Task: estimate the HSE12s result for a neutral vacancy on the Hf sublattice (V_Hf) in HfCoAl₅ [P4/mmm] (28-atom cell).
Answer: N(E) within ~0.4 eV of E_F 0.263 states/eV per atom

Task: estimate the DFT (PBEsol) result for substitutional Mn on the Fe site (Mn_Fe) in Fe₂PdNi [I4/mmm] (1 in 16).
Answer: N(E) within ~0.4 eV of E_F 0.783 states/eV per atom, spin polarization P close to the Fermi level -37.32 %, net spin magnetization integrated over the cell 52.21 μ_B and maximum atom-resolved spin moment 3.274 μ_B

Q: What does OFR2 give for Ti₂PtSi₂ [P4/mbm]?
A: The N(E) within ~0.4 eV of E_F is 0.598 states/eV per atom.

Task: estimate the rMS-RPBEl result for Mo₅RuAl₂ [P4̄m2].
Answer: N(E) within ~0.4 eV of E_F 0.559 states/eV per atom

Q: What does DFT (PBEsol) give for a neutral Sb-on-Y antisite (Sb_Y) in Y₂Sc₂CSb₂ [I4/mmm] (35-atom cell)?
A: The N(E) within ~0.4 eV of E_F is 0.686 states/eV per atom.

Task: estimate the HSE03 result for neutral C at an interstitial site (Cᵢ) in Ag₂CuAl [P2/m] (32-atom cell).
Answer: N(E) within ~0.4 eV of E_F 0.234 states/eV per atom

Q: What does DFT (PBEsol) give for a neutral Mo-on-vanadium antisite (Mo_V) in V₂Mo₇ [P3̄m1] (36-atom cell)?
A: The N(E) within ~0.4 eV of E_F is 0.579 states/eV per atom.

Task: estimate the DFT (PBEsol) result for Zr substituting for Nb in Ta2NbCN2 [P3m1] (1 in 4).
Answer: N(E) within ~0.4 eV of E_F 0.435 states/eV per atom

Task: estimate the DFT (PBEsol) result for Ti₂Mo₃Si₄ [P2₁/c].
Answer: N(E) within ~0.4 eV of E_F 0.701 states/eV per atom, VRH shear modulus G 92.50 GPa, Young's modulus (Voigt–Reuss–Hill average) 240.5 GPa, Hill-averaged Poisson ratio 0.300, polycrystalline longitudinal elastic wave velocity v_l 7.153 km/s and shear sound speed (polycrystalline) 3.823 km/s

Q: What does r²SCAN+SOC give for substitutional Pb on the In site (Pb_In) in Y₄Zn₃In [R3̄m] (1 in 4)?
A: The N(E) within ~0.4 eV of E_F is 0.666 states/eV per atom.

Q: What does r²SCAN+rVV10 give for Co₂ZrTi₂Ge₄ [C2/m]?
A: The N(E) within ~0.4 eV of E_F is 0.619 states/eV per atom.

Q: What does GAM give for Ta₂WRu₉ [P4/mmm]?
A: The N(E) within ~0.4 eV of E_F is 1.105 states/eV per atom.

Task: estimate the HSEsol result for Hf₆NiSe₂ [P31m].
Answer: N(E) within ~0.4 eV of E_F 0.456 states/eV per atom

Task: estimate the DFT (PBEsol) result for La2Ir2Al2Ga [C2/m].
Answer: N(E) within ~0.4 eV of E_F 0.579 states/eV per atom, VRH shear modulus G 45.75 GPa, Young's modulus (Voigt–Reuss–Hill average) 120.0 GPa, maximum phonon frequency at Γ (simulation cell) 315.1 cm^-1, enthalpy of mixing ΔH_mix from the C2/m end members La₂Ir₂Al₃ and La₂Ir₂Ga₃ 2.997 meV atom⁻¹ and Hill-averaged Poisson ratio 0.312

Task: estimate the r2SCAN meta-GGA result for substitutional Ni on the Pd site (Ni_Pd) in LaYPd₂ [P4/mmm] (1 in 16).
Answer: N(E) within ~0.4 eV of E_F 0.735 states/eV per atom

Q: What does r2SCAN meta-GGA give for substitutional Mg on the Ag site (Mg_Ag) (next to 9 Ag and 3 Cu) in Ag₃Cu₇ [R3̄m] (16.7% Mg)?
A: The N(E) within ~0.4 eV of E_F is 0.281 states/eV per atom.